Computed values

| compound | case | functional | remark | formation energy with respect to the stoichiometric interface and N2 at 0 K, without corrections [eV per N added] |
|---|---|---|---|---|
| w-Al0.67Sc0.33N(0001) capacitor (Pt(111) electrodes, shorted, V = 0) | 8 cation planes thick, ordered alloy with zigzag chains of the rarer cation, fcc Pt strained to fit the film, single domain, with 1 N added for each outermost cation at its top interface, polarized away from the top interface | LDA on r2SCAN+rVV10 geometries | not checked against measurements; an interface reacted; includes any change in the interface's reconstruction | 1.11 |
| w-Al0.67Sc0.33N(0001) capacitor (Mo(110) electrodes, shorted, V = 0) | 8 cation planes thick, ordered alloy with zigzag chains of the rarer cation, bcc Mo strained to fit the film, abrupt single-domain model, with 1 N added for each outermost cation at its top interface, polarized toward the top interface | r2SCAN+rVV10 | not checked against measurements; includes any change in the interface's reconstruction | -1.85 |